At the r²SCAN level, BaAuIn5 (P4/mmm) shows a colour parameter L* of 87, a CIELAB a* of 1, a CIELAB b* of 1 and a C* value in CIELAB color space of 2.
According to r²SCAN, HoNiGa2 (Cmcm) has a colour parameter L* of 78, a CIELAB a* of 4, a CIELAB b* of 7 and a C* value in CIELAB color space of 8.
At the r²SCAN level, Ba2Mg6CuZn (Fm-3m) shows a colour parameter L* of 80, a CIELAB a* of 0.00, a CIELAB b* of -2 and a C* value in CIELAB color space of 2.
At the r²SCAN level, Mg5In2Ga2 (Cmce) shows a colour parameter L* of 91, a CIELAB a* of 0.00, a CIELAB b* of 0.00 and a C* value in CIELAB color space of 0.00.
At the r²SCAN level, ZrPt9Sn2 (P4/mmm) shows a colour parameter L* of 82, a CIELAB a* of -1, a CIELAB b* of 1 and a C* value in CIELAB color space of 1.
According to r²SCAN, Zr10Sn7 (P-31m) has a colour parameter L* of 73, a CIELAB a* of 0.00, a CIELAB b* of 2 and a C* value in CIELAB color space of 2.
At the r2SCAN+rVV10 level, Y4Bi3Te (I4/mmm) shows a colour parameter L* of 68, a CIELAB a* of -1, a CIELAB b* of -1 and a C* value in CIELAB color space of 1.
According to r²SCAN, Ca2Cu2In (Immm) has a colour parameter L* of 86, a CIELAB a* of 1, a CIELAB b* of 8 and a C* value in CIELAB color space of 8.
At the r²SCAN level, YPtGa4 (Cmcm) shows a colour parameter L* of 83, a CIELAB a* of -1, a CIELAB b* of 2 and a C* value in CIELAB color space of 2.
At the r²SCAN level, MgPd4In (Cmmm) shows a colour parameter L* of 80, a CIELAB a* of 3, a CIELAB b* of 8 and a C* value in CIELAB color space of 8.
At the r²SCAN level, LaNi5Ge2 (Immm) shows a colour parameter L* of 79, a CIELAB a* of 1, a CIELAB b* of 8 and a C* value in CIELAB color space of 8.
According to r²SCAN, ordered SrGa0.5Al1.5 (Pmm2) has a colour parameter L* of 66, a CIELAB a* of 19, a CIELAB b* of -10 and a C* value in CIELAB color space of 21.
At the r2SCAN+rVV10 level, Y3Sb2As (P-3m1) shows a colour parameter L* of 69, a CIELAB a* of 0.00, a CIELAB b* of 1 and a C* value in CIELAB color space of 2.
According to r²SCAN, YRh2Si2 (P4/nmm) has a colour parameter L* of 75, a CIELAB a* of 0.00, a CIELAB b* of 4 and a C* value in CIELAB color space of 4.
At the r²SCAN level, Ir3Te4Se2 (C2/m) shows a colour parameter L* of 73, a CIELAB a* of 2, a CIELAB b* of -4 and a C* value in CIELAB color space of 4.
According to r²SCAN, Zr2Ni2Sn (Cmmm) has a colour parameter L* of 77, a CIELAB a* of -1, a CIELAB b* of 1 and a C* value in CIELAB color space of 1.
According to r²SCAN, NbPd2Au6 (C2/m) has a colour parameter L* of 83, a CIELAB a* of -2, a CIELAB b* of -3 and a C* value in CIELAB color space of 3.
According to r²SCAN, SrCa3Mg8 (R3m) has a colour parameter L* of 91, a CIELAB a* of -2, a CIELAB b* of 19 and a C* value in CIELAB color space of 19.
At the r²SCAN level, LaPd2Zn (R-3m) shows a colour parameter L* of 73, a CIELAB a* of 9, a CIELAB b* of -1 and a C* value in CIELAB color space of 10.
At the r²SCAN level, Mg4Pd5Au4 (I4/m) shows a colour parameter L* of 83, a CIELAB a* of 1, a CIELAB b* of 6 and a C* value in CIELAB color space of 6.
According to r2SCAN+rVV10, TeSe2 (Cmmm) has a colour parameter L* of 79, a CIELAB a* of -5, a CIELAB b* of 6 and a C* value in CIELAB color space of 8.
According to r²SCAN, Fe5Rh3 (Cmmm) has a colour parameter L* of 79, a CIELAB a* of 1, a CIELAB b* of -3 and a C* value in CIELAB color space of 3.
According to r²SCAN, HfTiN (Cmmm) has a colour parameter L* of 74, a CIELAB a* of 0.00, a CIELAB b* of 0.00 and a C* value in CIELAB color space of 1.
According to r2SCAN+rVV10, La4HfAs5 (I4) has a colour parameter L* of 67, a CIELAB a* of 0.00, a CIELAB b* of -1 and a C* value in CIELAB color space of 1.